one Nb atom on free-standing pristine hexagonal bilayer SiO2, at the transition state for passing through; r2SCAN+rVV10; E_def of the sheet 0.46 eV
Pd (single atom) / free-standing pristine 1L 1H-MoSe₂, TS for passing through the sheet; r2SCAN+rVV10; E_def of the sheet 5.47 eV
one Ag atom on suspended single-layer 1H-MoS₂ with a pair of neighbouring V_S in the upper face, TS for passing through the sheet; r2SCAN+rVV10; E_def of the sheet 5.34 eV
one Ti atom on free-standing monolayer h-BN with a divacancy, at the transition state for passing through; r2SCAN+rVV10; E_def of the sheet 1.02 eV
one Rh atom on free-standing monolayer 1T-PtS2 with one S vacancy in the upper face, at the transition state for passing through; r2SCAN+rVV10; E_def of the sheet 4.65 eV
Sn single atom on a free-standing 1H-WSe₂ monolayer with a single O-for-Se substitution in the top Se layer, TS for passing through the sheet; r2SCAN+rVV10; E_def of the sheet 7.11 eV
one Cs atom on a free-standing 1H-MoS₂ sheet missing one complete MoS_6 trigonal prism, TS for passing through the sheet; r2SCAN+rVV10; E_def of the sheet 0.16 eV
Sr (single atom) / free-standing pristine 1L 1H-MoSe₂, TS for passing through the sheet; r2SCAN+rVV10; E_def of the sheet 6.81 eV
isolated Rh atom on suspended defect-free single-layer 2H-MoS₂, strained 4% biaxially in tension, TS for passing through the sheet; r2SCAN+rVV10; E_def of the sheet 5.34 eV
Nb adatom on a free-standing 1H-TaS₂ monolayer with a V_S2 column vacancy (top and bottom S of the same column missing), TS for passing through the sheet; rev-vdW-DF2; E_def of the sheet 2.75 eV
Sc/h-BN (one Sc atom, pristine unsupported monolayer), TS for passing through the sheet; r2SCAN+rVV10; E_def of the sheet 13.01 eV
one Sn atom on free-standing monolayer 1H-MoTe2 with O in place of one Te of the upper face, at the transition state for passing through; r2SCAN+rVV10; E_def of the sheet 6.64 eV
isolated Pd atom on suspended defect-free single-layer 2H-MoS₂, strained 2% biaxially in tension, TS for passing through the sheet; r2SCAN+rVV10; E_def of the sheet 6.07 eV
Sr/h-BN (one Sr atom, pristine unsupported monolayer), TS for passing through the sheet; r2SCAN+rVV10; E_def of the sheet 14.11 eV
single Ta atom on free-standing monolayer 1H-WSe₂ with a V_WSe3 vacancy complex (one W and three neighbouring Se, cut from the upper face), TS for passing through the sheet; r2SCAN+rVV10; E_def of the sheet 1.13 eV
Na (single atom) / free-standing pristine 1L 1T-PtS₂, TS for passing through the sheet; r2SCAN+rVV10; E_def of the sheet 5.65 eV
W single atom on a free-standing 1H-MoSe₂ monolayer with a single O-for-Se substitution in the top Se layer, TS for passing through the sheet; r2SCAN+rVV10 (remark: the top is a crossing of two electronic states); E_def of the sheet 0.80 eV
one molybdenum atom on an unsupported 1H-phase MoSe₂ monolayer with one selenium vacancy on the upper side, TS for passing through the sheet; r2SCAN+rVV10 (remark: the top is a crossing of two electronic states); E_def of the sheet 2.07 eV
one Na atom on free-standing monolayer h-BN with a four-atom hole (one N and its three neighbours), at the transition state for passing through; r2SCAN+rVV10; E_def of the sheet 0.32 eV
isolated Co atom on suspended single-layer h-BN with a V_B defect whose 3 nearest-neighbour atoms are replaced by O, TS for passing through the sheet; r2SCAN+rVV10; E_def of the sheet 2.26 eV
one palladium atom on an unsupported 1H-phase WSe₂ monolayer with one selenium vacancy on the upper side, TS for passing through the sheet; r2SCAN+rVV10; E_def of the sheet 5.83 eV
one Fe atom on free-standing monolayer 1H-WSe2 with a vacancy of one W and three of its Se neighbours (cut from the upper face), at the transition state for passing through; r2SCAN+rVV10 (remark: the top is a crossing of two electronic states); E_def of the sheet 0.87 eV
one Zn atom on free-standing pristine monolayer 1T-SnS2, at the transition state for passing through; r2SCAN+rVV10; E_def of the sheet 3.60 eV
single Hf atom on freestanding 1T-PtSe₂ monolayer with two Se vacancies at nearest sites on opposite faces, TS for passing through the sheet; r2SCAN+rVV10; E_def of the sheet 3.41 eV